Computed values

Calculations on the reaction HfH(cyclo[CCHCHCHCH])(NH)Cl* → HfH(cyclo[CCHCHCHCH])Cl* + NH* on Hf/N-terminated HfN(100) with rev-vdW-DF2 yield a Hf-N separation at the saddle point for the dissociating bond of 3.32 angstrom, a magnitude of the imaginary frequency at the transition state in the rigid-slab approximation of 259 cm-1, a Q_ads^TS (Bader, net) of -1.69 e and a ΔZPE‡ (forward) of 0.03 eV.